DFT results

With r2SCAN+rVV10, with faces that a learned potential relaxed and DFT didn't, we obtain for NdFeSi (P4/nmm) an energy of formation of a 5 nm nanocrystal based on surface slabs optimised with an ML potential instead of DFT of -0.274 eV per atom.
Calculations on InAsO4 (Pnma) (no spin) with r2SCAN+rVV10 yield a V/N of 13.2 Å³/atom.
With r2SCAN meta-GGA, we obtain for interstitial H in LuNiB4 (Pbam) a H binding energy (one added atom) of -1.08 eV, a relaxation volume Ω_rel of an interstitial hydrogen atom of 2.4 Å^3 and a change in total magnetization of the cell upon insertion of one H atom of 0.00 μ_B.
Calculations on orthorhombic La₂TiO₅ with HSE06 hybrid DFT yield a net magnetization of 0.00 μ_B/atom.
Experimentally, In2Se3 (P61) has a band gap of 1.81 eV (γ). Calculations on γ-In2Se3 (P61) with HSE06+D3 yield a theoretical energy gap of 1.97 eV.
With r2SCAN+rVV10, we obtain for Al2GeTe2 (P3m1) a crystallographic density Dx of 4.32 g/cm3, a decomposition energy (negative if stable) of 1 meV/atom and a cohesive energy of 3.69 eV per atom.
Calculations on LaYSe2F2 (R-3m) with r2SCAN+rVV10 yield a crystallographic density Dx of 5.07 g/cm3, a decomposition energy (negative if stable) of 72 meV/atom and a cohesive energy of 5.87 eV per atom.
Calculations on UPt₄Au (F4̄3m) with r2SCAN meta-GGA yield a formation enthalpy of -0.68 eV per atom.